Computed values

According to DFT-PBE, Bi3TiZr4 (Cmcm, No. 63) has a formation energy per atom of -0.26 eV per atom.
At the optB86b-vdW level, CaPt2Sb2Th (P-4m2, No. 115) shows a formation energy per atom of -1.03 eV per atom.
At the HSEsol level, aluminum phosphide (Cmc2_1, No. 36) shows a formation energy per atom of -0.65 eV per atom. Measurements on AlP (F-43m) find a formation enthalpy of -39.8 kcal/mol (298 K).
At the hybrid DFT (HSE06) level, rock-salt beryllium oxide shows a formation energy per atom of -2.37 eV per atom. When BeO (P63mc) is measured, the formation enthalpy is -610.9 kJ/mol (298 K).